First-principles data

monoclinic P21/c Hf₀.₅Zr₀.₅O₂ with 6.25% cation-site Ca doping and 3.12% of O sites vacant for charge compensation, clamped to the polar phase's (111) plane at 0% biaxial strain, in its own lowest orientation, one quasi-random Hf15Zr15Ca2O62 cell by r2SCAN+rVV10 (remark: the monoclinic phase is strongly distorted) -> crystallographic density 7.499 g/cm³, effective polar vibrational mode frequency 291 cm^-1
clean C54 TiSi₂(001) surface, O atom (bonded to C, and to Ti of the surface) of intact adsorbed hexafluoroacetylacetone (enol), coverage 0.64 per nm² by RPBE ΔSCF on r2SCAN+rVV10 geometries (remark: not checked against measurements; the thin slab distorts; the surface is metastable, as it has a lower form) -> core-level O 1s binding-energy shift (relative to O bonded to C in gaseous Hhfac, after adding the adsorbate-free surface's work function) -3.40 eV
Os on Mo's site in free-standing monolayer 2H-MoTe2 by hybrid DFT (HSE06) (remark: such values missed their lab check) -> (2+/+) CTL above the VBM -0.14 eV, (2+/+) CTL below the CBM 1.71 eV, (+2/+1) charge transition level relative to the vacuum level -5.36 eV, (+/0) CTL above the VBM 0.47 eV, (+/0) CTL below the CBM 1.10 eV, (+1/0) charge transition level relative to the vacuum level -4.74 eV
layered hexagonal (held flat) AlN with Mg on 33.3% of the cation sites and V on 16.7% of the cation sites, stress-free, one quasi-random Al24Mg16V8N48 cell by r2SCAN+rVV10 (remark: the same calculation in HSE06 missed its lab check) -> calculated band-gap energy (counting any defect levels) 0.7 eV
gaseous RuCl2, name: ruthenium dichloride by binary-encounter-Bethe (BEB) theory on Hartree-Fock orbitals with an ωB97M-V threshold (remark: not checked against measurements; Hartree-Fock's electronic state may differ from DFT's) -> maximum total electron-impact ionization cross section 10.8 Å², electron energy at the ionization cross section maximum 72 eV
gaseous ReO3, name: rhenium trioxide by B2GP-PLYP-D3(BJ)//ωB97X-D3(BJ) -> vertical ionization energy 10.87 eV
amorphous indium gallium zinc oxide with an atomic ratio of In:Ga:Zn = 1:4:1, O atom (bonded to 2 In and 1 Ga; 2.69 Å from the defect) at an O vacancy (charge 0; the missing O was bonded to 1 In and 2 Ga; nearest metals Ga at 1.3 Å, Ga at 1.6 Å, In at 2.2 Å, In at 3.4 Å and Ga at 3.4 Å) by LAK on r2SCAN geometries (remark: such values missed their lab check; a learned potential made the glass) -> ¹⁷O QCC (C_Q) 4.75 MHz
ferroelectric orthorhombic zirconium oxide, point defect S_O, on the 4a site with 3 Zr + 1 O neighbours at a mean 2.23 Å by r2SCAN with HSE06 band edges (remark: an unsure finite-size correction; the host's gap may be too narrow) -> (4+/2+) CTL above the VBM 1.43 eV, (4+/2+) CTL below the CBM 4.07 eV
clean Si(001)-2x1, Ge top layer, reaction Al (second layer) + Ge (top layer) → Al (top layer) + Ge (second layer) (direct exchange between the top two layers; the two bonded atoms swap places directly, with no adatom or vacancy to help), 2.36 nm² cell by rev-vdW-DF2//r2SCAN+rVV10 (remark: not checked against measurements) -> transition-state energy relative to an intermediate 0.92 eV, reverse barrier 1.37 eV
reaction Ir(acac)3* → Ir(acac)2* + acac* on Ir(111) precovered with 1.2 acac per nm², 1.61 nm² cell, acac: acetylacetonate by RPBE//rev-vdW-DF2 (remark: the barrier may be far too high, as the path may not begin at the reactant's lowest pose; the clean surface was searched harder than the layer; DFT didn't follow the whole path; the clean surface's value is doubtful) -> TS energy shift, covered minus clean surface, gas-referenced 1.39 eV
amorphous Si₃N₄ bearing 4.3 NH₂ groups and 4.3 NH groups per square nanometer, C atom (bonded to H, O and 2 C) of intact adsorbed AlMe2(OiPr), coverage 0.86 per nm² by r2SCAN ΔSCF on r2SCAN+rVV10 geometries (remark: not checked against measurements; one small patch, and a learned potential made the glass; the surface is metastable, as it has a lower form) -> C 1s CLS (zero at C attached to H, O and 2 C in gas-phase Me2AlOiPr) -1.72 eV, initial-state part of the C 1s shift (relative to C bonded to H, O and 2 C in gaseous AlMe2(OiPr)) -0.78 eV, final-state (screening) part of the C 1s shift (relative to C bonded to H, O and 2 C in gaseous AlMe2(OiPr)) -0.94 eV
perovskite compound PbTiO₃, (001) film at +1% biaxial strain, space group Amm2, pseudocubic axes a ≤ b by r2SCAN+rVV10 (remark: this method missed its lab check; the cell is polar, so this may be a frozen ferroelectric's response; r2SCAN+rVV10 missed a lab check of how strain shifts anatase's soft mode) -> frequency of the a-polarised soft phonon 41 cm^-1, soft-mode frequency ω_s in the b direction 41 cm^-1, wavenumber of the soft transverse optical phonon polarised along c 67 cm^-1, soft-mode dielectric strength normalised to the sum over all polar phonons (E ∥ a) 0.91, fractional soft-mode contribution to ε_ion along b 0.91, fractional soft-mode contribution to ε_ion along c 0.78
CuAu-I ordered As₂GaIn in P4̄m2, point defect Hf_Ga, In and Ga in alternate (001) planes (the real alloy is mostly random), charge +1, atom: Ga with 4 As at 2.46 to 2.50 Å, 4.2 Å from the defect by r2SCAN ΔSCF (remark: such values missed their lab check, which had only other elements; one k-point can split like atoms by about 0.3 eV) -> Ga 2p core-level shift relative to the perfect crystal 0.24 eV, Ga 2p BE shift due to initial-state effects, relative to the perfect lattice 0.24 eV, core-hole screening component of the gallium 2p XPS chemical shift vs. the defect-free crystal 0.00 eV
indium gallium zinc oxide (ZnInGaO₄) in R3m, point defect Ge_Zn, ordered model, charge +2 by DFT (r2SCAN) -> Ge off-site displacement Δr 0.02 Å
O₂_ad → 2 O_ad on Rh(111) with a preadsorbed Cl layer of 6.0 atoms nm⁻², 1.01 nm² cell by r2SCAN+rVV10//rev-vdW-DF2 (remark: not checked against measurements; the slab's lower magnetic state isn't used) -> surface reaction energy ΔE, each adsorbate in its own cell -2.21 eV
HZO (HfZrO₄) in Pc, point defect La_Hf, polar orthorhombic phase, Hf and Zr in alternate (001) planes, charge +2, spin 3/2, about C1 symmetry, nucleus: O with 1 O at 2.08 Å, 1 Hf at 2.11 Å, 1 Zr at 2.11 Å and 1 La at 2.32 Å, 5.2 Å from the atom with the most spin by r2SCAN on HSE06 geometries (remark: a lower, rearranged state exists; the defect's images may have set the spin's place; in a test radical the isotropic part was over 25% off the all-electron value) -> isotropic ¹⁷O hyperfine constant A_iso -27.4 MHz, ¹⁷O dipolar hyperfine coupling T (A∥ = a_iso + 2T) -26.8 MHz
Al-doped rutile TiO₂ with 2 Al replacing Ti and 1 O vacancy per 8 formula units, lowest arrangement found, (110) film at +1% biaxial strain, space group Cm, the ideal rutile cell's axes a ≤ b by DFT (PBEsol) (remark: the same calculation in r2SCAN+rVV10 missed its lab check; r2SCAN+rVV10 missed a lab check of how strain shifts anatase's soft mode; undoped rutile TiO2 comes out much too soft) -> frequency of the a-polarised soft phonon 234 cm^-1, soft-mode frequency ω_s in the b direction 234 cm^-1, wavenumber of the soft transverse optical phonon polarised along c 109 cm^-1, soft-mode dielectric strength normalised to the sum over all polar phonons (E ∥ a) 0.11, fractional soft-mode contribution to ε_ion along b 0.11, fractional soft-mode contribution to ε_ion along c 0.81
bare Ru(0001) following nitrogen adsorption, 4.0 × 10¹⁴ cm⁻² N added, 0.76 nm² cell by r2SCAN+rVV10 -> Q_Bader (mean, before modification) of surface Ru that ends up bonded to 1 added N -0.06 e, mean atoms-in-molecules (AIM) Bader charge after the modification for surface Ru having 1 added N in its coordination shell 0.25 e, pre-modification average Ru–Ru back-bond distance (bonds that remain unbroken) at surface Ru sites that bind 1 added N 2.656 Å, mean Ru–Ru back-bond length after modification, intact back bonds of surface Ru bonded to 1 added N 2.673 Å
otherwise bare In₀.₂₅Ga₀.₇₅N(101̄0), reaction CH3* + H* → CH4(g) (recombinative desorption) at two bonded surface atoms (Ga-CH3 and N-H), 1.39 nm² cell by r2SCAN+rVV10 (remark: one random arrangement of the alloy) -> d(C–H) at the TS (bond formed) 1.37 Å, d(Ga–C) at the TS (bond cleaved) 2.21 Å, d(N–H) at the TS (bond cleaved) 1.44 Å, lower bound on the magnitude of the imaginary frequency at the transition state 1503 cm^-1
amorphous indium gallium oxide with an atomic In:Ga ratio of 1:1, O atom (bonded to 1 In and 2 Ga; 3.01 Å from the defect) at an O vacancy holding one H (charge +1; as H on metal; the missing O was bonded to 3 In and 1 Ga; nearest metals Ga at 1.9 Å, In at 2.2 Å, In at 2.5 Å, In at 2.8 Å and In at 3.2 Å) by LAK on r2SCAN geometries (remark: such values missed their lab check; a learned potential made the glass) -> ¹⁷O QCC (C_Q) 4.87 MHz
pristine W(110), (cyclopentadienyl)tris(dimethylamido)hafnium adsorbed on a full inhibitor layer of ethanol (bound by EtOH → C2H5O* + ½ H2; 6.7 per nm²), less one molecule per cell,, 1.48 nm² cell, gas at 10 Pa by transition-state theory on r2SCAN+rVV10 (remark: not checked against measurements; the reference layer relaxed to a lower form; with estimated vibrations) -> common logarithm of the fraction of sites occupied by the intact molecule at equilibrium at 250 °C, disregarding reactions -8.4
ML SnSe (structure type: SnS), relaxed from a polar start by HSE06 on r2SCAN+rVV10 geometries (remark: not checked against measurements) -> 2D in-plane polarization P_in 303 pC/m, mean effective charge of a metal cation over its polar off-centre shift 4.9 e
hydroxylated monoclinic HfO₂(1̄11) surface (2.3 terminal OH/nm², 2.3 bridging OH/nm²), N atom (bonded to 2 C and Si; accepting an H bond from O) of intact adsorbed SiH3(NiPr2), coverage 0.76 per nm² by PBEsol ΔSCF on r2SCAN+rVV10 geometries (remark: not checked against measurements) -> N 1s XPS chemical shift vs. the N atom bonded to 2 C and Si in the free SiH₃(NiPr₂) molecule -0.67 eV
reactant-side complex (gas-phase ligand exchange, GeCl₄ + Al(C₂H₅)₃ → GeCl₃CH₂CH₃ + Al(C₂H₅)₂Cl), singlet by ωB97M-V//ωB97X-D3(BJ) (remark: not checked against measurements) -> H − H(separated reactants) at 298 K -24.8 kJ/mol
amorphous indium gallium zinc oxide with an atomic ratio of In:Ga:Zn = 10:1:1, O atom (bonded to 3 In; 2.63 Å from the defect) at an O vacancy holding one H (charge +1; as H on metal; the missing O was bonded to 4 In; nearest metals In at 2.2 Å, In at 2.2 Å, In at 2.5 Å, In at 3.1 Å and Zn at 3.4 Å) by DFT (r2SCAN) (remark: not checked against measurements; a learned potential made the glass; without the cell's charged background, about 0.2 eV higher per unit of positive charge; with the core hole its sign may differ) -> initial-state contribution to the O 1s binding energy shift from the average over O atoms in the defect-free film -0.53 eV, initial-state oxygen 1s core-electron binding energy minus that of the same atom without the defect 0.09 eV
one Cr atom on a free-standing trigonal-prismatic (1H) WSe₂ monolayer lacking one Se atom in the upper face and the Se atom directly beneath it by rev-vdW-DF2 on r2SCAN+rVV10 geometries (remark: the same calculation in r2SCAN+rVV10 missed its lab check; the top is a crossing of two electronic states) -> relative energy of the permeation transition state (reference: isolated atom) -0.73 eV, transition-state energy for passing through the sheet, relative to an adatom on the pristine sheet 0.16 eV
GaAs(100)-(2×2), ending in As dimers with one H each by HSE06 ΔSCF on r2SCAN+rVV10 geometries (remark: its lab check passed, but had no case like this; its calibration, in a metal, may not carry over) -> Ga 2p3/2 core-level binding energy of an interior atom about 6 Å below the surface (relative to vacuum, calibrated against one experimental peak) 1121.52 eV, As 3d5/2 core-level binding energy of an interior atom about 6 Å below the surface (relative to vacuum, calibrated against one experimental peak) 45.55 eV
near-interface oxygen vacancy in a-HfO₂/a-In₃GaZn₂O₈, 2.0 Å into the amorphous HfO2 from interface 1, total charge +1, reaction: H in the O vacancy → the vacancy + H on a nearby anion by DFT (r2SCAN) (remark: one path at one site in one model; may include a change elsewhere in the stack; not checked against measurements) -> forward activation energy 1.87 eV
F on O's site in a stack of amorphous SiO2 between Mo(110) electrodes with 1.8 more O per nm², 9.1 Å from the electrode's outer plane at interface 1, in the amorphous SiO2, at a site bonded to 2 Si, 8.9×10¹³ per cm² by DFT (r2SCAN) (remark: one site in one model; includes a wider rearrangement of the stack; a lone defect's would differ; not checked against measurements) -> E_f at the electrode's E_F (F₂ and O₂ molecule references) 2.21 eV
amorphous In-Ga-Zn oxide (In:Ga:Zn = 4:1:1), O atom (bonded to 2 Ga and 1 Zn at 1.93 to 2.02 Å), defect-free, quenched sample 1 by HSE06 on r2SCAN geometries (remark: such values missed their lab check; a learned potential made the glass) -> ¹⁷O QCC (C_Q) 3.78 MHz
adatom on Mo(110), reaction Mo(CO)* → Mo(CO)(g) at the added Mo atom (originally bonded to 4 Mo), 1.75 nm² cell by RPBE//r2SCAN+rVV10 (remark: not checked against measurements) -> energy change on desorption of the etch product 5.60 eV
unsupported 6-cation-layer ZrO₂ (101) slab cleaved from the tetragonal P42/nmc phase, indexed on a 3.6 × 3.6 × 5.2 Å cell, bare, doped with 2 Y for Zr and 1 O vacancy per 45 Å² cell, dopants in the outermost cation layer by r2SCAN on r2SCAN+rVV10 geometries (remark: the same calculation in r2SCAN+rVV10 missed its lab check; the doped film is only metastable with the dopants in the middle) -> E_seg (vs. film center, negative = favorable) -0.528 eV per Y